Calculated properties

At the HSE06 level, Ca on Al's site next to Zn on Al's site in alpha-Al2O3 (R-3c) (charge -1, spin 1/2, about C1 symmetry, nucleus: Zn with 5 O at 1.90 to 2.25 Å, part of the defect, 2.33 Å from the atom with the most spin) (remark: the isotropic part lacks core polarization) shows a principal ⁶⁷Zn hyperfine value (smallest in size) of -14.5 MHz, a principal ⁶⁷Zn hyperfine value (middle in size) of -17.1 MHz and a principal ⁶⁷Zn hyperfine value (largest in size) of -21.9 MHz.